{"compound": "YCu6O8I", "space_group": "Fm-3m, No. 225", "system": "element: O, hole: whole", "method": "r2SCAN, with a whole hole", "remark": "may be 1 to 2 eV off in a magnet with no gap", "first inflection of the O K edge with a whole hole [eV]": 528.7, "first peak of the O K edge with a whole hole [eV]": 529.2, "tallest peak of the O K edge with a whole hole [eV]": 537.0}